DFT results

Fe4NiAl3 (space group Cmmm) by PET-OMat-S (machine-learned potential) -> bulk elastic modulus 128 GPa
ScZrBi, (001) film, about 8 Å thick (on the ordered crystal's own axes), with Li for the outermost Sc by GGA-PBEsol -> vacuum work function 3.97 eV
InSbGeTe4 (space group R3m), sheet, 1 layer by optPBE-vdW -> ΔHf -0.11 eV per atom
Ba3Zn4Ga2 (space group C2/m) by r²SCAN -> density of electronic states g(E) within roughly 0.4 eV on either side of the Fermi level 0.804 states/eV per atom